formula	space group	method	E<sub>form</sub> [eV atom⁻¹]
TaNbSe<sub>5</sub>	Pm	MACE-MPA-0 (machine-learned potential)	-0.4
In2ZnSiO4	C2/m	MACE-MPA-0 (machine-learned potential)	-1.6